Calculated properties

β polymorph of Ga2O3 (C2/m) with 6.3×10²⁰ silicon atoms per cm³ in place of 1.67% of its gallium atoms, periodically repeated neutral dopants, site with 4 O neighbors, r2SCAN lattice constants of the pristine host, no SOC | LAK on r2SCAN geometries (remark: the same calculation in HSE06 missed its lab check) | optical effective mass along a (undoped host with as many electrons in rigid bands): 0.400 m_e | optical effective mass along b (undoped host with as many electrons in rigid bands): 0.393 m_e | optical effective mass normal to a and b (undoped host with as many electrons in rigid bands): 0.386 m_e
Si, substitutional Al impurity (Al_Si), charge state -1, free-carrier scattering neglected | PBEsol (partly with r2SCAN force constants) + T-matrix and Boltzmann transport (remark: the same calculation in r2SCAN missed its lab check on dopants that give free carriers) | threshold defect concentration (lowering the lattice thermal conductivity at 300 K by 10%): 4.3e+19 cm⁻³
bare tungsten(110), reaction nPrCOOH → C4H7O* + O* + H* (in which further bonds part too; nPrCOOH = butanoic acid), lateral cell area: 1.13 nm² | optB88-vdW//r2SCAN+rVV10 (remark: r2SCAN+rVV10 missed its lab check on barriers; the adsorbed molecule has a nearly broken bond) | activation barrier (from the adsorbed state): 0.66 eV
TiZrPb2O6 (space group R3m), Zn in an interstitial position (Zn_i), using elemental reference phases for the atomic chemical potentials | HSE06 (remark: a lower state may be missing; not checked against measurements) | formation energy with Fermi level in mid gap: 0.74 eV | most stable charge with Fermi level in mid gap: 2 e | formation energy with Fermi level at valence band top (charge +2): -3.19 eV | formation energy with Fermi level at valence band top (charge +1): -0.04 eV | formation energy with Fermi level at valence band top (charge 0): 3.70 eV
AlMeCl2 adsorbed on bare Co(0001), coverage 1.19 per nm², reacted: split into AlCH3 (on Co) and 2 × Cl (on Co), 2 Al-Cl bonds opened | rev-vdW-DF2 (remark: the same calculation in r2SCAN+rVV10 missed its lab check; counts from the monomer, though the vapour can be largely dimers) | reactive adsorption energy from the gas (negative if exothermic): -2.12 eV
antipolar orthorhombic (Pbca) ZrO2 with Al on 12.5% of the cation sites and Ta on 12.5% of the cation sites, stress-free, one quasi-random Zr24Al4Ta4O64 cell | LDA (remark: not checked against measurements) | energy relative to the polar Pca21 phase: 13.7 meV per formula unit
bare W(110) as against amorphous HfO2 with 6.7 × 10¹⁴ OH/cm², initial uptake of MoO2Cl2 after the inhibitor butanal (100 Pa; a full layer wherever it stays), precursor partial pressure 10 Pa | transition-state theory on optB88-vdW//r2SCAN+rVV10 (no better than guessing on published processes) (remark: r2SCAN+rVV10 missed its lab check on sticking probabilities; first steps on ideal surfaces, not a film's selectivity; one patch of a glass that a learned potential made; the limits are for a further step that takes 1 s or no time; this approach missed its lab check on selectivity; uptake on HfO2 is rough; uptake on W(110) may be too high) | lower limit of log10 of the uptake rate on W(110) over that on HfO2 (400 °C): -4.5 | lower limit of log10 of the uptake rate on W(110) over that on HfO2 (550 °C): -6.9 | upper limit of log10 of the uptake rate on W(110) over that on HfO2 (400 °C): 0.0 | upper limit of log10 of the uptake rate on W(110) over that on HfO2 (550 °C): 0.1
2-atom Ru cluster on Ru(0001), with a quarter layer of O in hcp hollows (2×2), most stable structure found, including reactions with the surface | RPBE (remark: the same calculation in r2SCAN+rVV10 missed its lab check; it reacts with the surface, and a lower structure may well be missing) | binding energy per atom against isolated adatoms (positive if bound): 1.16 eV | energy per atom relative to the bulk metal: 1.25 eV | binding energy per atom against free atoms (positive if bound): 4.73 eV
reaction of SiF(NHSiH3)3 with H2O2 in water to give SiH3(NH2) and SiF(OOH)(NHSiH3)2, 1 M undissociated species in pure water, implicit solvent only | ωB97M-V/SMD//B3LYP-D4 (remark: checked against only a few measurements) | Gibbs energy of reaction at 25 °C: -10.2 kJ/mol | electronic energy of reaction: -5.3 kJ/mol
intermediate of the gas-phase reaction RuCp2 + SiF(OSiH3)3 → RuCpF + Si(OSiH3)3(cyclo[CHCHCHCHCH]), singlet, with both the old and the new bonds; second reactant: a molecular model of a fluoride; surface modeled: silica | ωB97X-D3(BJ) | Ru-C distance (bond that the reaction breaks): 2.16 Å | Ru-C Mayer bond order (bond that the reaction breaks): 2.21 | Si-F distance (bond that the reaction breaks): 1.84 Å | Si-F Mayer bond order (bond that the reaction breaks): 0.61 | Ru-F distance (bond that the reaction forms): 2.10 Å | Ru-F Mayer bond order (bond that the reaction forms): 0.32
NH2/NH-terminated β-Si3N4(0001) (6.0 NH2/nm², 6.0 NH/nm²), etch step (*N)2(*NH)SiCl + HF(g) → (*N)2(*NH)SiF + HCl(g) (HF replacing Cl), periodic slab with a lateral area of 1.50 nm² | transition-state theory on HSE06-D3(BJ)//r2SCAN+rVV10 with a ωB97M-V cluster correction (remark: r2SCAN+rVV10 missed its lab check on barriers) | log10 of the rate of crossing the barrier in s⁻¹ (from the gas at 1 Torr, per free site, 25 °C): -15.9 | log10 of the rate of crossing the barrier in s⁻¹ (from the gas at 1 Torr, per free site, 250 °C): -7.6 | log10 of the rate of crossing the barrier in s⁻¹ (from the gas at 1 Torr, per free site, 600 °C): -3.2 | log10 of the rate constant of crossing the barrier in s⁻¹ (from the adsorbed state, 25 °C): -13.2 | log10 of the rate constant of crossing the barrier in s⁻¹ (from the adsorbed state, 250 °C): -2.0 | log10 of the rate constant of crossing the barrier in s⁻¹ (from the adsorbed state, 600 °C): 3.9
In-Ga-Zn oxide (amorphous, 3:1:1 metal atomic ratio), O atom (bonded to 3 In and 1 Zn; 2.66 Å from the defect) at an O vacancy holding one H (charge -1; as H on metal; the missing O was bonded to 2 In and 2 Zn; nearest metals Ga at 1.6 Å, In at 1.6 Å, Zn at 2.1 Å, Ga at 3.2 Å and Zn at 3.4 Å) | r2SCAN (remark: such values missed their lab check; a learned potential made the glass; it may ionize in a larger cell; metals trap two of the electrons, and in HSE06 such forms are almost never as stable as charge +1) | quadrupole coupling C_Q of ¹⁷O: 3.17 MHz | field-gradient asymmetry η: 0.44
tin-doped wurtzite Zn0.67Mg0.33O (4.17% of the cation sites) with 4.17% compensating cation vacancies, cell and ions relaxed to zero stress, single Zn28Mg16Sn2O48 SQS cell | r2SCAN+rVV10 | mean Bader charge of Zn: 1.28 e | mean Bader charge of Mg: 1.74 e | mean Bader charge of Sn: 2.44 e | mean Bader charge of O: -1.43 e
wurtzite-structure Al0.75Sc0.25N with 16.7% of its cation sites occupied by In, cell and ions relaxed to zero stress, single Al28Sc12In8N48 SQS cell | r2SCAN+rVV10 | mean Born effective charge of N (perpendicular to c): -2.73 e | mean Born effective charge of N (along c): -2.89 e
GaInZnO4 (space group R3m), F in an interstitial position (F_i), using elemental reference phases for the atomic chemical potentials | HSE06 (remark: a lower state may be missing; not checked against measurements) | formation energy with Fermi level in mid gap: 0.28 eV | most stable charge with Fermi level in mid gap: -1 e | formation energy with Fermi level at valence band top (charge +1): 0.00 eV | formation energy with Fermi level at valence band top (charge 0): 0.73 eV | formation energy with Fermi level at valence band top (charge -1): 1.80 eV
*CCHCHCO + *O → *CCCHCO + *OH on Mo(110) | rev-vdW-DF2 (remark: this method missed its lab check) | activation barrier from the separately adsorbed reactants: 2.04 eV
B replacing Si at the (011) twin boundary in NiSi with the MnP structure, most stable solute configuration, Γ = 1/0.66 atoms/nm² | r2SCAN | shortest B-Ni distance from the solute: 2.06 Å | shortest B-Si distance from the solute: 2.47 Å | Bader charge of the B solute: -0.17 e | Voronoi volume of the B solute: 10.7 Å³
HfO2 (space group P21/c), baddeleyite form, lattice parameters a < b < c, monoclinic angle β = 100°, under (101)[010] shear stress only | PBEsol | true shear stress (at 1.4% shear strain): 1.45 GPa | true shear stress (at 3.5% shear strain): 3.57 GPa | true shear stress (at 7% shear strain): 6.87 GPa | true shear stress (at 10.5% shear strain): 9.68 GPa | true shear stress (at 14% shear strain): 11.8 GPa | true shear stress (at 17.5% shear strain): 13.0 GPa
α-cristobalite SiO2(101) with 4.9 Q3 silanols per nm², etch step (*NH)(*O)2SiF + HF(g) → (*O)2SiF2···*NH2 (HF adding across the Si-N back bond; NH in place of one of the site's O neighbours), lateral cell area of 1.63 nm² | HSE06-D3(BJ)//r2SCAN+rVV10 (remark: r2SCAN+rVV10 missed its lab check on barriers) | activation barrier (from the adsorbed state): 1.10 eV | transition-state energy (relative to the separated reactants): 0.65 eV | reverse barrier: 1.00 eV
atomic sulfur (one atom) on a freestanding monolayer h-BN nanosheet with a single N-site vacancy, the relaxed defect's two sides differ, and one is called the upper, where it lands from below | RPBE-D3(0) on r2SCAN+rVV10 geometries | net spin moment: 1 μB
aqueous cleavage of the Si-N bond of SiF-NH at a corner of the cage Si4(NH)6, whose other corners bear H (a cluster model of silicon nitride) by acid hydrolysis with H3O⁺, explicit solvation by 3 further H2O, 1 mol dm⁻³ etchant, by an associative mechanism | ωB97M-V/C-PCM//B3LYP-D4 (remark: this method missed its lab check; the change with temperature is unreliable; ωB97M-V's Si-N barriers are far below those from measured etch rates) | log10 of the Eyring rate per bond in s⁻¹ (80 °C, 1 mol/L of etchant): 9.8 | log10 of the Eyring rate per bond in s⁻¹ (160 °C, 1 mol/L of etchant): 8.6
amorphous In2O3, O atom (bonded to 4 In at 2.06 to 2.18 Å), defect-free, quenched sample 2 | r2SCAN (remark: such values missed their lab check; a learned potential made the glass) | quadrupole coupling C_Q of ¹⁷O: 1.51 MHz | field-gradient asymmetry η: 0.84
wurtzite Ga0.75Sc0.25N with B on 12.5% of the cation sites, stress-free, one quasi-random Ga30Sc12B6N48 cell | HSE06 (remark: not checked against measurements) | lattice constant a: 3.238 Å | lattice constant c: 5.023 Å
C substituting for one Al atom in the top layer of Al/Co-terminated CoAl(110), C moves off-site on relaxation | RPBE on rescaled rev-vdW-DF2 geometries (remark: the same calculation in rev-vdW-DF2 missed its lab check on pure metals; a host atom moved far off its site) | substitution energy (C taken from gaseous CH4 minus 2 H2, Al returned to solid Al): 4.21 eV | segregation energy (from the like site 4.1 Å deep, negative if this site is favored): -0.95 eV
clean (10-10)-oriented GaN surface, surface Ga atom (bonded to 3 N, and to Cl of the adsorbate; level with the adsorbate-free surface's top heavy atom) beside reacted SiH2Cl2 (split into ClH2Si (on Ga and N) and Cl (on Ga)), at a coverage of 1.01/nm² | r2SCAN ΔSCF on r2SCAN+rVV10 geometries (remark: its lab check passed, but had no case like this; other products may be lower) | core-level Ga 2p3/2 binding-energy shift (relative to the substrate's own line): 0.91 eV | initial-state part of the Ga 2p3/2 shift (relative to the substrate's own line): 0.69 eV | final-state (screening) part of the Ga 2p3/2 shift (relative to the substrate's own line): 0.22 eV
Ga8Ir3Lu3 (space group Immm), crystal structure from r²SCAN, cell edges a, b, c in order of increasing length | LAK | ballistic conductance per area (across the (111) plane): 0.399 ×10¹⁵ S/m²
anatase-type TiO2 doped with 2 Ti-site Al and 2 O-site F per 8 formula units, most stable arrangement identified, P2221 cell fully relaxed at 0 GPa | DD-PBE0 on r2SCAN+rVV10 geometries (remark: not checked against measurements) | computed band gap: 3.84 eV
Hf0.5Zr0.5O2:Ca (6.25 cat%) in the monoclinic P21/c phase with compensating V_O on 3.12% of sites, ε_xx = ε_yy = +2% referred to the polar phase's (111) plane, this phase's own lowest-energy orientation, one SQS realization, Hf15Zr15Ca2O62 | r2SCAN+rVV10 | mean Bader charge of Ca: 1.58 e | mean Bader charge of Hf: 2.71 e | mean Bader charge of Zr: 2.67 e | mean Bader charge of O: -1.35 e
gaseous WF5(NHMe)⁻, doublet, anion of: pentafluoro(methylamido)tungsten | ωB97X-D3(BJ) | largest F-W-N angle: 178 degrees
CuBe (space group Pm-3m), slip by 1/2[11-1] on (112) | r2SCAN | slip vector length: 2.315 Å
interstitial O at the Si-terminated NiSi2(111)/Ta-terminated WC-type TaN(0001) coincidence interface, solute coverage 1 atom per 0.88 nm², 7:12 coincidence cell, 10.9° rotation, TaN strained -1% and -1% | PBEsol (remark: not checked against measurements; an idealized interface, with no sites tried inside the TaN) | segregation energy from an interstitial site in bulk NiSi2 (negative if bound) (most stable site): -2.03 eV
the aqueous cleavage of the Si-O bond of Si(OSiH3)F2-OSiH3 (a cluster model of SiO2) by HF, 6 further explicit waters, etchant at 1 mol/L, associative path | r2SCAN-D4/SMD//B3LYP-D4 (remark: this method missed its lab check) | Gibbs energy of the reactant complex relative to the separated reactants (25 °C): 30.3 kJ/mol | Gibbs energy of the first transition state relative to the separated reactants (Si-F forms, 25 °C): 31.7 kJ/mol | Gibbs energy of the first intermediate relative to the separated reactants (adduct, 25 °C): 2.5 kJ/mol | Gibbs energy of the second transition state relative to the separated reactants (Si-O forms, 25 °C): 34.8 kJ/mol | Gibbs energy of the second intermediate relative to the separated reactants (adduct, 25 °C): 23.1 kJ/mol | Gibbs energy of the third transition state relative to the separated reactants (H transfer, 25 °C): 34.5 kJ/mol